Calculated properties

formula  space group  system  method  remark  result
clean molybdenum (110) surface  -  reaction FC6H4NH2 → C6H5FN* + H* (by C-H scission), 1.12 nm² cell  r2SCAN+rVV10  -  dTS(C–H) of the bond cleaved in the reaction 1.64 Å; lower bound on the imaginary frequency along the reaction coordinate at the transition state 1167 cm^-1
SiO2(101) (α-cristobalite, single SiOH: 4.9 nm⁻²)  -  C atom (bonded to H, 2 C and Mg; one of 7 alike) of intact adsorbed MgCp2, coverage 0.61 per nm²  PBEsol ΔSCF on r2SCAN+rVV10 geometries  its lab check passed, but had no case like this; partly dissociated, with a bond stretched by over 18%  C 1s core-electron binding energy (CEBE) from the adsorbate-free substrate's vacuum level on a scale anchored to one measured line 289.55 eV
oxygen vacancy in amorphous In–Ga–Zn–O (In:Ga:Zn = 2:3:1)  -  174-atom sample no. 3  r2SCAN + transition-state theory  a learned potential made the glass; not checked against measurements  log10 of the defect diffusion coefficient in cm²/s at 100 °C, with the Fermi level at the CBM and trapping at charge 0 -20.6; log10 of the defect diffusion coefficient in cm²/s at 200 °C, with the Fermi level at the CBM and trapping at charge 0 -16.8; log10 of the defect diffusion coefficient in cm²/s at 300 °C, with the Fermi level at the CBM and trapping at charge 0 -14.3; log10 of the defect diffusion coefficient in cm²/s at 400 °C, with the Fermi level at the CBM and trapping at charge 0 -12.6
elementary step CH3CH(CH3)NC(CH2)NCH(CH3)CH3* + * → CH3CH(CH3)NCCH2* + CH3CH(CH3)N* on Si-terminated NiSi2(111)  -  -  harmonic transition-state theory on r2SCAN+rVV10//rev-vdW-DF2  the same calculation in rev-vdW-DF2 missed its lab check on barriers  log10 of the rate constant of the forward reaction in s⁻¹ at 200 °C 2.7; log10 of the rate constant of the forward reaction in s⁻¹ at 300 °C 4.6; log10 of the rate constant of the forward reaction in s⁻¹ at 400 °C 6.0; common logarithm of the rate constant of the back reaction in s⁻¹ per site, at 300 °C and unit coverages 10.6
bare NiAl(110)  -  etch step SF6(g) → 2 F (each on 1 Al) + SF4 (on 1 Ni), where the SF4 is held only through its F, with no bond from its S to the surface (SF6 breaking its S-F bond), 0.92 nm² cell  r2SCAN+rVV10  a structure isn't fully relaxed  QTAIM charge of the reacting Ni atom in the transition state -1.82 e; QTAIM charge of the reacting S atom in the transition state 3.63 e; QTAIM charge of the reacting F atom in the transition state -0.71 e
rock salt GaN with Zn on 16.7% of the cation sites and Ti on 16.7% of the cation sites  -  stress-free, one quasi-random Ga32Zn8Ti8N48 cell  PBEsol  not checked against measurements  lattice parameter a 4.244 Å
Lu-substituted polar orthorhombic ZrO2 with Lu on 6.25% of cation sites and 1.56% of the O sites vacant to compensate it  -  (001) film at 0% biaxial strain, one quasi-random Zr30Lu2O63 cell, single domain, axis 1 the long one and 3 along the polarization as counted from fluorite  LDA  not checked against measurements  stiffness coefficient C44 81 GPa; stiffness coefficient C55 83 GPa; stiffness coefficient C66 116 GPa
ZnGaInO4  P2/m, no. 10  complex formed by fluorine at an interstitial site and gallium-site aluminum, Ga and Zn ordered in rows, charge 0, spin 1/2, about C1 symmetry, nucleus: Ga with 4 O at 1.83 to 1.87 Å, 1.83 Å from the atom with the most spin  r2SCAN on HSE06 geometries  the isotropic part lacks core polarization; in a test radical the isotropic part was over 25% off the all-electron value  ⁶⁹Ga isotropic hyperfine coupling -82.0 MHz; ⁶⁹Ga anisotropic hyperfine parameter b (A∥ = a + 2b) -0.97 MHz
the reaction cyclo[C(CHCH2)CHCHCHCH]* + O* → cyclo[C(CHCH)CHCHCHCH]* + OH* on Ni(111)  -  -  RPBE//rev-vdW-DF2  -  activation barrier from reactants adsorbed at infinite separation 1.27 eV
monoclinic HfO2  P2_1/c, no. 14  complex formed by oxygen-site carbon and oxygen-site carbon, in its lowest form at each charge  r2SCAN  not checked against measurements  minimum principal component of the elastic dipole tensor for q = 0 (positive = expansive) 0.5 eV; intermediate eigenvalue of the elastic dipole tensor in charge state 0 (positive for lattice expansion) 8.2 eV; P1 in the 0 charge state (elastic dipole principal values ordered P1 ≥ P2 ≥ P3, positive for dilatation of the crystal) 20.9 eV
bare Ru(0001)  -  F atom (bonded to 3 Ru of the surface) of the adsorbed product of the step MoF6 → MoF5* + F*, coverage 0.99 per nm²  r2SCAN on r2SCAN+rVV10 geometries  the product may have lower forms  ground-state Bader charge of F -0.65 e; final-state Bader charge of F, including the core-hole charge -0.04 e; gain in QTAIM electron population of the adsorbate due to the core hole (exaggerates the charge transfer) 0.45
Ti5Si3  P6_3/mcm, no. 193  vacancy-mediated molybdenum diffusion, on Ti's site, paired with a vacancy of Ti  optB86b-vdW on r2SCAN geometries  not checked against measurements; a lower path may be missing; activation energies built on it missed their lab check  diffusion barrier along [001] 3.03 eV; Em (3D), upper bound 4.03 eV; highest transition-state energy among the impurity hops, referenced to the ground-state impurity–vacancy complex 2.66 eV
zinc-blende GeSi  F-43m, no. 216  silicon-site erbium, ordered model, charge -1, Er relaxed off the site, no free-carrier scattering  r2SCAN + T-matrix and Boltzmann transport  this method missed its lab check on dopants that give free carriers; the real, disordered material conducts heat much less well; rough, as an atom is too loosely held to be harmonic  defect concentration for a 10% reduction in lattice thermal conductivity at 300 K 7.6e+17 per cm³; defect concentration for a 50% reduction in lattice thermal conductivity at 300 K 1.2e+19 per cm³
unsupported 7-cation-layer ZrO2 (101) slab cleaved from the centrosymmetric orthorhombic Pbcn phase  -  indexed on a 5.0 × 5.6 × 5.2 Å cell, bare  r2SCAN+rVV10  not checked against measurements; the Pbcn crystal isn't quite a minimum  in-plane cation–anion polar displacement magnitude δ∥ at the film center 0.135 Å; unsigned cation–anion polar displacement along the film normal at mid-thickness 0.008 Å
Al2O3 (amorphous, 7.2 surface OH per nm²)  -  surface O atom (bonded to H and 2 Al; donating an H bond to O; 2.5 Å below the adsorbate-free surface's top heavy atom) beside intact adsorbed SiCl2, coverage 0.90 per nm²  r2SCAN ΔSCF on r2SCAN+rVV10 geometries  its lab check passed, but had no case like this; one small patch, and a learned potential made the glass; the surface is metastable, as it has a lower form; at best metastable, as a reacted form is lower; a bond of the surface opens  O 1s core-electron binding energy (CEBE) from the adsorbate-free substrate's vacuum level on a scale anchored to one measured line 538.08 eV; O 1s binding energy shift relative to the substrate peak 2.05 eV; initial-state O 1s chemical shift referenced to the substrate signal 1.46 eV; final-state (screening) contribution to the O 1s binding energy shift from the substrate line 0.59 eV
amorphous In-Zn mixed oxide with a molar In-to-Zn ratio of 1:5  -  O atom (bonded to 4 Zn; 3.21 Å from the defect) at an O vacancy (charge 0; the missing O was bonded to 1 In and 3 Zn; nearest metals Zn at 1.6 Å, Zn at 1.7 Å, In at 2.2 Å, Zn at 2.6 Å and Zn at 3.1 Å)  r2SCAN  such values missed their lab check; a learned potential made the glass  nuclear quadrupole coupling constant C_Q of ¹⁷O -2.10 MHz; EFG tensor asymmetry 0.89